With r2SCAN+rVV10, we obtain for In2TeSe4 (space group P-1, #2) a net magnetization of 0.00 μ_B/atom.

Calculations on Y3Sc5Ni8 (space group Pm-3m, #221) with r2SCAN meta-GGA yield a net magnetization of 0.00 μ_B/atom.

With r2SCAN+rVV10, we obtain for chromium monocarbide (space group P63/mmc, #194) a net magnetization of 0.00 μ_B/atom.

With r2SCAN+rVV10, we obtain for titanium oxynitrate (space group C2, #5) a net magnetization of 0.00 μ_B/atom.

Calculations on NiVF4 (space group P-421m, #113) with r2SCAN+U yield a net magnetization of 0.00 μ_B/atom.

With r2SCAN meta-GGA, we obtain for ZrTiCr2SnGe (space group Pmc21) a net magnetization of 0.07 μ_B/atom.

Calculations on CuCo3O4 (space group P21/m, #11) with r2SCAN+U yield a net magnetization of 0.00 μ_B/atom.

With r2SCAN meta-GGA, we obtain for SrNiN (space group Cmcm) a net magnetization of 0.00 μ_B/atom.

With r2SCAN meta-GGA, we obtain for Y2ScZrO5N (space group P-6m2, #187) a net magnetization of 0.00 μ_B/atom.

With r2SCAN+U, we obtain for Mg2FeO3 (space group P21/m) a net magnetization of 0.00 μ_B/atom.

Calculations on (BF3)(PF3) (space group Pna21, #33) with r2SCAN+rVV10 yield a net magnetization of 0.00 μ_B/atom.

With r2SCAN+U, we obtain for BaCoPtO4 (space group Pmmn) a net magnetization of 0.00 μ_B/atom.

Calculations on MnP2O7 (space group Pa-3, #205) with r2SCAN+U yield a net magnetization of 0.30 μ_B/atom.

Calculations on Bi4TeS5 (space group P21/m) with r2SCAN meta-GGA yield a net magnetization of 0.00 μ_B/atom.

With r2SCAN meta-GGA, we obtain for FeAlGe2 (space group R-3m) (remark: the magnetic order is undecided) a net magnetization of 0.47 μ_B/atom.

Calculations on Zr6Si (space group I4/mmm, #139) with r2SCAN meta-GGA yield a net magnetization of 0.00 μ_B/atom.

With r2SCAN+rVV10, we obtain for Ag4P3 (space group P1, #1) a net magnetization of 0.00 μ_B/atom.

With r2SCAN meta-GGA, we obtain for Al4GeC2 (space group R-3m, #166) a net magnetization of 0.00 μ_B/atom.

Calculations on Co2Rh (space group I4/mmm) with r2SCAN meta-GGA yield a net magnetization of 1.69 μ_B/atom.

With r2SCAN meta-GGA, we obtain for Cu3Ti2TaO8 (space group C2, #5) a net magnetization of 0.00 μ_B/atom.

Calculations on CoSnF4 (space group C2/c, #15) with r2SCAN+U+rVV10 yield a net magnetization of 0.00 μ_B/atom.

With r2SCAN meta-GGA, we obtain for BaMn3FeF11 (space group R3c, #161) a net magnetization of 0.62 μ_B/atom.

Calculations on Nb5N2 (space group P-1, #2) with r2SCAN meta-GGA yield a net magnetization of 0.00 μ_B/atom.

Calculations on Li24Ni9Ge2O25 (space group P-31m, #162) with r2SCAN+U (remark: the magnetic order is undecided) yield a net magnetization of 0.10 μ_B/atom.

With r2SCAN meta-GGA, we obtain for VMn2 (space group P-3m1) a net magnetization of 0.00 μ_B/atom.

With r2SCAN+U, we obtain for AgMnVO4 (space group Pnma) a net magnetization of 0.00 μ_B/atom.

Calculations on Ge3S5 (space group P21/c, #14) with r2SCAN+rVV10 yield a net magnetization of 0.00 μ_B/atom.

With r2SCAN meta-GGA, we obtain for MgHfVN3 (space group P21/m) a net magnetization of 0.00 μ_B/atom.

With r2SCAN+rVV10, we obtain for Te3SeO12 (space group R-3, #148) a net magnetization of 0.00 μ_B/atom.

With r2SCAN+rVV10, we obtain for CuInO(AsO4) (space group Pnnm, #58) a net magnetization of 0.00 μ_B/atom.

With r2SCAN meta-GGA, we obtain for Ti3CrCo4GeSi3 (space group Pm, #6) a net magnetization of 0.00 μ_B/atom.

Calculations on Ni2ScNbO6 (space group P4/nmm) with r2SCAN+U yield a net magnetization of 0.00 μ_B/atom.